First-principles data

We ran DFT-PBEsol on CsAsS<sub>2</sub> [Cm] and found that its volume is 24.9 Å³ per atom.

When WMoGa [I4mm] is calculated with DFT (LDA), the volume is 14.8 Å³ per atom.